[r2SCAN-D4//ωB97X-D3(BJ)] the gas-phase dissociation SnCl3(SMe) → SnCl2(SMe) + Cl (remark: not checked against measurements): bond dissociation energy at 0 K = 3.47 eV
[r2SCAN+rVV10//rev-vdW-DF2] reaction Ir(Me-amd)(CO)2* → Ir(CH3NC(CH3)NCH2)(CO)2* + H* on Al/Ir-terminated IrAl(110), Me-amd: N,N'-dimethylacetamidinate (remark: this method puts whole depositions too far uphill): energy of reaction with all species adsorbed separately = -0.20 eV
[DFT (r2SCAN)] Si in Fd-3m, under a constant hydrostatic tension of 2 GPa, in tension along [111], other stresses relaxed, stress and strain counted from the hydrostatic state: transverse strain perpendicular to the loading direction and to [1-10] at 1% tensile strain = -0.1 %, transverse strain perpendicular to the loading direction and to [1-10] at 2.5% tensile strain = -0.4 %, transverse strain perpendicular to the loading direction and to [1-10] at 5% tensile strain = -0.6 %, transverse strain perpendicular to the loading direction and to [1-10] at 7.5% tensile strain = -0.9 %, transverse strain perpendicular to the loading direction and to [1-10] at 10% tensile strain = -1.0 %, transverse strain perpendicular to the loading direction and to [1-10] at 12.5% tensile strain = -1.1 %
[r2SCAN+rVV10//rev-vdW-DF2] SiH2I2_ad → SiHI2_ad + H_ad on RhSi(011) (MnP-type, Si-terminated, axes b < a < c) (remark: the same calculation in rev-vdW-DF2 missed its lab check; it probably has a faster way to split; the saddle is mainly another motion than the bond's breaking): forward activation barrier from the adsorbed reactant = 0.05 eV, energy of the activated complex relative to the reactant in the gas phase = -0.78 eV
[detailed balance with unit sticking on optB88-vdW//rev-vdW-DF2] HF* on Al-terminated θ-CuAl2(001) (remark: the same calculation in rev-vdW-DF2 missed its lab check on binding energies; some starts fell apart, so it may be short-lived): log10(k_des/s⁻¹) at 200 °C = 12.2, log10(k_des/s⁻¹) at 300 °C = 12.5, log10(k_des/s⁻¹) at 400 °C = 12.7
[r2SCAN+rVV10] otherwise clean Ge(001)-(2×1) surface, reaction PH2* → PH* + H* (decomposition of an adsorbed fragment; the group's H moves to a surface Ge atom that is three or more bonds from its site, and its P atom bonds to a surface Sn atom that is bonded to its site) at the two atoms of one dimer (Ge-PH2 and Sn-H), 2.56 nm² cell: H-Ge bond length of the newly formed bond in the product = 1.55 Å, P-Sn bond length of the newly formed bond in the product = 2.57 Å
[r2SCAN+rVV10] α-cristobalite SiO2(101) terminated by 4.9 non-geminal single silanol groups per nm², reaction O-Zr(NMe2)3* + H2O + H2O → O-Zr(NMe2)2(OH)* + HNMe2 + H2O (co-reactant's ligand exchange; following O-H* + Zr(NMe2)4 → O-Zr(NMe2)3* + HNMe2; the grafted Zr is bonded to one O and one OH of the surface), 1.63 nm² cell: lower limit of the transition-state imaginary frequency = 863 cm^-1
[ωB97M-V/SMD//B3LYP-D4] Si-Si bond hydrolysis (Si cluster model: Si(SiH3)F2-SiH3, assisting ion: F⁻, solvent: water), 3 further explicit waters, etchant at 1 mol/L, associative path (remark: this method missed its lab check; the change with temperature is unreliable): activation free energy at 80 °C (largest rise from the reactants or any earlier minimum, on or off the pathway) = 71.3 kJ mol⁻¹, base-10 logarithm of the per-bond Eyring rate in s⁻¹ at 80 °C and an etchant concentration of 1 mol L⁻¹ = 2.3
[PBE0-D3(BJ)//ωB97X-D3(BJ)] the gas-phase dissociative electron attachment e⁻ + AlFBr → AlBr + F⁻ (remark: not checked against measurements): thermochemical reaction threshold ΔE(0 K) = 1.40 eV
[DFT (PBEsol)] tetragonal (P42/nmc) ZrO2 with Ti on 6.25% of the cation sites, clamped to the polar phase's (111) plane at -1% biaxial strain, in its own lowest orientation, one quasi-random Zr30Ti2O64 cell (remark: not checked against measurements): minimum pseudocubic lattice parameter = 5.053 Å, second-longest pseudocubic lattice parameter = 5.056 Å, longest pseudocubic lattice parameter = 5.204 Å
[r2SCAN+rVV10] H-passivated 4H-SiC(0001) with one H atom per top-layer Si, reaction Si-H* + MoOCl4 → Si-(MoOCl4·H)*, 0.98 nm² cell (remark: on the hexagonally stacked one of this polytype's two terraces): d_TS(H–Mo) of the bond formed in the reaction = 1.90 Å, d_TS(O–Si) of the bond formed in the reaction = 2.13 Å, d_TS(Si–H) of the bond cleaved in the reaction = 1.76 Å, lower limit of the transition-state imaginary frequency = 232 cm^-1, zero-point correction to the TS energy referenced to the separated reactants = -0.03 eV
[binary-encounter-Bethe (BEB) theory on Hartree-Fock orbitals with an ωB97M-V threshold] gaseous TaBr4, name: tantalum tetrabromide (remark: not checked against measurements; Hartree-Fock's electronic state may differ from DFT's): total EI cross section (50 eV) = 18.6 Å², total EI cross section (70 eV) = 19.0 Å², total EI cross section (100 eV) = 17.9 Å², total EI cross section (200 eV) = 13.6 Å², total EI cross section (500 eV) = 7.69 Å², total EI cross section (1000 eV) = 4.59 Å²
[transition-state theory on optB88-vdW//r2SCAN+rVV10] amorphous Ta2O5 surface with an OH density of 4.7 nm⁻², reaction O-H* + HfCl4 → O-HfCl3* + HCl at a full inhibitor layer of bis(dimethylamino)dimethylsilane (bound by SiMe2(NMe2)2 + H* → SiC4H12N* + C2H7N; 3.1 per nm²), 1.27 nm² cell, gas at 10 Pa (remark: not checked against measurements; an unconfirmed saddle; one patch of a glass that a learned potential made; the separated products may be too high; the slab has a lower form; with estimated vibrations): log10 of the site-normalized net reaction rate in s⁻¹ at 150 °C, with competing channels neglected = -11.9, log10 of the site-normalized net reaction rate in s⁻¹ at 250 °C, with competing channels neglected = -10.0, log10 of the site-normalized net reaction rate in s⁻¹ at 350 °C, with competing channels neglected = -8.7
[HSE06 ΔSCF on r2SCAN geometries] 2H-WSe2 in P63/mmc, nitrogen at the selenium position complexed with nitrogen at the selenium position (N(Se)–N(Se)), 2H polytype, at the measured lattice, charge 0, atom: N with 3 W at 2.00 to 2.02 Å, part of the defect (remark: such values missed their lab check): N 1s binding energy minus that of nitrogen substituting for selenium in charge state -1 = 0.68 eV
[DFT (r2SCAN)] Al3Ta in I4/mmm, Al-Ta divacancy, D022 structure (remark: this method missed its lab check on diffusion in compounds; a lower path may exist): in-plane migration energy E_m (⊥ c) = 2.59 eV, activation energy for diffusion in the basal plane (formation + migration), stoichiometric crystal at 300 °C = 5.50 eV, migration energy E_m (∥ c) = 3.72 eV, Q∥c (formation plus migration), stoichiometric crystal at 300 °C = 6.63 eV, E_m (∥ c) from the lowest metastable minimum on the path = 3.38 eV
[ωB97M-V//ωB97X-D3(BJ)] the gas-phase dissociation ZrCl3(SMe)⁺ → ZrCl2(SMe)⁺ + Cl (remark: not checked against measurements): reaction energy for dissociation at 0 K = 3.01 eV